Computed values

Task: estimate the DFT-PBEsol result for Bi4Gd3LaY4 (C2/m).
Answer: mixing enthalpy with respect to I4/mmm LaYBi and I4/mmm GdYBi 7.99 meV atom⁻¹, ν_VRH 0.262, speed of sound (longitudinal, polycrystalline) 3.470 km/s, polycrystalline transverse sound velocity 1.970 km/s and Debye temperature (elastic) 213.0 K